Computed values

Task: estimate the DD-PBE0 on HSE06 geometries result for Al on Hf's site next to Y on Hf's site in HfZrO4 (Pc) (polar orthorhombic phase, Hf and Zr in alternate (001) planes, charge -1, spin 1/2, about C1 symmetry, nucleus: Al with 6 O at 1.90 to 2.01 Å, part of the defect, 1.9 Å from the atom with the most spin) (remark: this charge is never the stable one; the isotropic part lacks core polarization).
Answer: isotropic ²⁷Al hyperfine coupling a -29.1 MHz and axial ²⁷Al hyperfine coupling b (A∥ = a + 2b) 0.92 MHz

Task: estimate the rev-vdW-DF2 result for a single Zn adatom on α-quartz SiO2(0001) with 9.7 geminal silanols per nm² (remark: the same calculation in r2SCAN+rVV10 missed its lab check on barriers; the adatom is only metastable, as it can react with the surface).
Answer: hopping diffusion barrier in the easiest direction 0.034 eV

Q: What does LAK on r2SCAN geometries give for an O atom (bonded to 4 Zn; 3.19 Å from the defect) at interstitial H (charge -1; as a hydroxyl; nearest metals Ga at 2.4 Å, Zn at 2.5 Å, Zn at 2.5 Å, Zn at 2.7 Å and Zn at 2.7 Å) in amorphous Ga-Zn oxide (Ga:Zn = 1:2) (remark: such values missed their lab check; a learned potential made the glass; metals trap two of the electrons, and in HSE06 such forms are almost never as stable as charge +1; includes a lasting rearrangement of the glass)?
A: The quadrupole coupling C_Q of ¹⁷O is 2.98 MHz.

Task: estimate the hybrid DFT (HSE06) result for the complex formed by a C substitutional on O and a Zr substitutional on Hf in monoclinic HfO2 (charge +1, spin 1/2, on the O site with 3 Hf at a mean 2.08 Å, about C1 symmetry, nucleus: O with 2 Hf at 2.04 to 2.13 Å and 1 Zr at 2.10 Å, 2.74 Å from the atom with the most spin).
Answer: net p spin on the atom (in its PAW sphere) 0.018 electrons

Task: estimate the hybrid DFT (HSE06) result for wurtzite Zn0.67Mg0.33O with In on 4.17% of the cation sites and compensating vacancies on 2.08% of the cation sites (stress-free, one quasi-random Zn29Mg16In2O48 cell, single domain) (remark: not checked against measurements).
Answer: piezoelectric constant e31 -0.44 C/m², piezoelectric constant e15 -0.39 C/m² and piezoelectric constant e31,f of a clamped film -2.20 C/m²

Task: estimate the rev-vdW-DF2 result for N2H4 adsorbed on Mo(110) precovered with 1.8 CH2CHCHCH2 per nm² (1.12 nm² cell) (remark: the layer has a lower arrangement that the search missed).
Answer: shortest bond from adsorbate N to surface Mo 2.30 Å, longest N-H bond length within the adsorbate 1.04 Å and N-N bond length within the adsorbate 1.46 Å

Task: estimate the hybrid DFT (HSE06) result for the complex formed by a Zn substitutional on Al and a Zr substitutional on Al in α-Al2O3 (charge -1, spin 1/2, about C1 symmetry, nucleus: Zn with 6 O at 1.91 to 2.24 Å, part of the defect, 2.82 Å from the atom with the most spin) (remark: the isotropic part lacks core polarization).
Answer: principal ⁶⁷Zn hyperfine value (smallest in size) 0.00 MHz, principal ⁶⁷Zn hyperfine value (middle in size) -0.19 MHz and principal ⁶⁷Zn hyperfine value (largest in size) 1.07 MHz

Task: estimate the HSE06-D3(BJ)//r2SCAN+rVV10 result for the etch step *Ga + *NH2 + HBr(g) → *Ga-Br + NH3(g) (HBr turning NH2 into NH3) on (0001)-oriented GaN whose top Ga sites are 75% NH2-covered and otherwise NH3-covered (1.05 nm² supercell) (remark: not checked against measurements; a higher saddle may lie on the way; the polar slab has an unscreened field; the saddle covers only a later part of the step; the saddle may be that of another motion).
Answer: activation barrier (from the start of the path) 1.19 eV and transition-state energy (relative to the separated reactants) 0.04 eV

Q: What does DFT (r2SCAN) give for a Ga atom (with a share of the trapped electrons; neighbours O at 1.89, 1.93 and 1.94 Å; nearest metal Zn at 2.36 Å; 2.61 Å from the defect) at interstitial H (charge -1; as a hydroxyl; nearest metals Zn at 2.4 Å, Ga at 2.4 Å, Ga at 2.6 Å, Ga at 2.8 Å and Zn at 3.1 Å) in amorphous 1:3:6 indium-gallium-zinc oxide (remark: a learned potential made the glass; metals trap two of the electrons, and in HSE06 such forms are almost never as stable as charge +1)?
A: The gain of s electrons in the atom's sphere (relative to the same atom without the defect) is 0.15.

Task: estimate the TASK result for N substituting for O near the interface of Al2O3 on Al0.25Ga0.75N(0001) (a-Al2O3/Al0.25Ga0.75N(0001) (Ga face) interface 1, site in the a-Al2O3 1.0 Å from the interface, 2 Al + 1 Ga neighbours) (remark: one site in one model; shallow levels aren't counted; a nearby site is lower; a lower state of another sort isn't counted; includes a wider rearrangement of the stack).
Answer: stable charge with the Fermi level at the VBM of Al0.25Ga0.75N 3 e and stable charge with the Fermi level at the CBM of Al0.25Ga0.75N -1 e

Task: estimate the RPBE//r2SCAN+rVV10 result for the reaction HF(g) → F(surface) + 1/2 H2(g) on F-covered W(100) at a coverage of 5.0 F atoms/nm², starting from the clean surface (0.80 nm² supercell) (remark: r2SCAN+rVV10 missed its lab check; r2SCAN+rVV10's magnetism here may be an artefact).
Answer: mean reaction energy (from zero up to this coverage) -1.61 eV

Q: What does hybrid DFT (HSE06) give for the complex formed by an Al substitutional on B and a Si substitutional on B in h-BN (at the measured lattice, charge 0, spin 1/2, about C1 symmetry, nucleus: B with 3 N at 1.43 to 1.46 Å, 2.62 Å from the atom with the most spin) (remark: in a test radical the isotropic part was over 25% off the all-electron value)?
A: The isotropic ¹¹B hyperfine coupling a is -1.59 MHz and the axial ¹¹B hyperfine coupling b (A∥ = a + 2b) is 0.61 MHz.

Q: What does transition-state theory on r2SCAN+rVV10 give for the reaction Nb-O + H2S → Nb-SH + H-O of one molecule with one Nb-O bond in amorphous Nb2O5 network (one representative site, d(Nb–O) = 1.94 Å, ∠Nb–O–Nb = 166°, attacked Nb bound to 7 O, leaving O to 2 Nb) (remark: not checked against measurements; a learned potential made the glass; other bonds change too; may be several orders of magnitude too high; the search is unsure in glasses with a metal; the attacked bond doesn't fully break; no tunnelling or back reaction)?
A: The log10 of the rate constant in s⁻¹ (once the molecule is beside the bond, 25 °C) is 8.4 and the log10 of the rate per bond in s⁻¹ (in equilibrium with the gas at 1 bar, 25 °C) is -8.5.

Q: What does PBE0-D3(BJ)/SMD//B3LYP-D4 give for the breaking of the zinc–oxygen bond by aqueous HF2⁻ in the Zn(OH)(H2O)2–OGa(OH)2(H2O) cluster model of indium, gallium, zinc or tin oxide (for example IGZO or ITO) (explicit solvation by 3 further H2O, 1 mol dm⁻³ etchant, mechanism in which the metal first coordinates the new ligand) (remark: this method missed its lab check; in ωB97M-V/SMD it lies below a neighboring minimum, so is no barrier from that side; includes the metal's uptake of water; the metal may hold too few waters; forms with a further bridge, which can be much lower, were left out)?
A: The Gibbs energy of the third transition state relative to the separated reactants (Zn-O breaks, 25 °C) is -1.5 kJ/mol.

Q: What does HSE06 on r2SCAN geometries give for an extra Mn atom in hydrogenated amorphous silicon carbonitride (SiCN:H) with 39% H (mean over cells' lowest sites) (remark: not checked against measurements; the glass is a bond-switching model)?
A: The transition level above valence band (+2/0) is 1.67 eV.

Task: estimate the LAK on r2SCAN geometries result for an O atom (bonded to 1 In and 2 Ga; 2.83 Å from the defect) at an O vacancy (charge +2; the missing O was bonded to 1 In, 2 Ga and 1 Zn; nearest metals Ga at 1.9 Å, Zn at 2.2 Å, In at 2.3 Å, Ga at 2.4 Å and Ga at 3.5 Å) in amorphous In-Ga-Zn oxide (In:Ga:Zn = 1:4:1) (remark: such values missed their lab check; a learned potential made the glass; includes a lasting rearrangement of the glass).
Answer: quadrupole coupling C_Q of ¹⁷O 5.18 MHz

Task: estimate the r2SCAN ΔSCF result for an O atom (bonded to 3 Al at 1.80 to 1.82 Å; 5.2 Å from the defect's centre; 3.8 Å into the amorphous Al2O3 from the electrode's outer plane) at an O vacancy (2.0 Å into the amorphous Al2O3 from the electrode's outer plane) in a stack of amorphous Al2O3 sandwiched between TaN(001) electrodes with 4.8 additional O atoms/nm² (remark: atoms' shifts narrowly missed their lab check; one small model of the interface; the stack has a lower, rebuilt form; includes a wider rearrangement of the stack; the shift's zero is unsure by a few tenths of an eV).
Answer: core-level O 1s binding-energy shift (relative to the mean line 3 to 5.5 Å from the metal in the amorphous Al2O3 without the defect) 0.37 eV

Task: estimate the hybrid DFT (HSE06) result for vanadium (V, which isn't a vacancy) on Zr's site in ZrSiO4 (I41/amd).
Answer: distance from the V atom to its nearest neighbour, O (charge +1) 1.97 Å, displacement of the V atom from the lattice site (charge +1) 0.00 Å, distance from the V atom to its nearest neighbour, O (charge 0) 2.06 Å, displacement of the V atom from the lattice site (charge 0) 0.00 Å, distance from the V atom to its nearest neighbour, O (charge -1) 2.02 Å and displacement of the V atom from the lattice site (charge -1) 0.20 Å

Q: What does rev-vdW-DF2 give for F diffusion in bulk Rh (remark: the same calculation in r2SCAN missed its lab check)?
A: The activation energy including any defect formation is 2.37 eV.

Q: What does rev-vdW-DF2 give for a MoSSe homobilayer with atomic sequence Se-Mo-S-S-Mo-Se from the bottom, on the sliding pathway from AbA BcB to AbA CaC (vertical pressure P_z = 4 GPa, site labels in bottom-up order, uppercase anions) (remark: not checked against measurements)?
A: The lattice constant (fixed at the lone layer's) is 3.228 Å, the change in the electrostatic potential step (vacuum above minus below) is 253.5 mV, the switchable 2D polarization (half the magnitude of the change in the vertical dipole per area) is 1.122 pC/m, the 2D elastic constant C11 of one layer is 126.2 N/m and the 2D elastic constant C12 of one layer is 28.2 N/m.

Task: estimate the r2SCAN-D4//ωB97X-D3(BJ) result for the gas-phase reaction Hf(N(CH3)2)3Cp + cyclo[NHSiH2NHSiH2] → Hf(NHSiH2NHSiH2(cyclo[CHCHCHCHCH]))(N(CH3)2)3 (second reactant: a molecular model of a silazane ring of two Si; surface modeled: silicon nitride) (remark: not checked against measurements; another of the model's groups binds in the highest saddle, which may lie too low; a structure keeps a stray imaginary mode; part of the path wasn't followed, so the barrier may be higher).
Answer: activation enthalpy at 298 K (from separated reactants, singlet path) 53.4 kJ/mol

Task: estimate the harmonic transition-state theory on RPBE//rev-vdW-DF2 result for CH2CCH(ads) → CH2(ads) + CHC(ads) on NiAl(100) with Al termination.
Answer: log10 of the forward rate constant in s⁻¹ (200 °C) -6.6, log10 of the forward rate constant in s⁻¹ (300 °C) -3.1, log10 of the forward rate constant in s⁻¹ (400 °C) -0.7 and log10 of the backward rate constant in s⁻¹ (300 °C, per site at unit coverages) -1.2

Task: estimate the RPBE//r2SCAN+rVV10 result for the reaction O-H* + O-Ta(NMe2)4* → (O)2Ta(NMe2)3* + HNMe2 (later ligand exchange; following O-H* + Ta(NMe2)5 → O-Ta(NMe2)4* + HNMe2; the grafted Ta is bonded to one O of the surface) on hydroxylated hexagonal La2O3(0001) (10.0 OH nm⁻²) (1.20 nm² supercell) (remark: r2SCAN+rVV10 missed its lab check on barriers; the path ends above the lowest product, and the step's own rise may be far lower).
Answer: overall barrier (largest rise from any state to a later one, desorption included) 0.54 eV

Q: What does harmonic transition-state theory on RPBE//rev-vdW-DF2 give for the fragmentation of surface-bound SiHN(C(CH3)(NCH(CH3)2))(CH(CH3)2) into the adsorbates N,N'-diisopropylacetamidinate and SiH on the cobalt/silicon-terminated (110) face of CoSi2 (iPr-amd: N,N'-diisopropylacetamidinate) (remark: the barrier may be too low, as DFT didn't follow the whole path)?
A: The log10 of the forward rate constant in s⁻¹ (200 °C) is 10.0, the log10 of the forward rate constant in s⁻¹ (300 °C) is 10.7, the log10 of the forward rate constant in s⁻¹ (400 °C) is 11.1 and the log10 of the backward rate constant in s⁻¹ (300 °C, per site at unit coverages) is 2.4.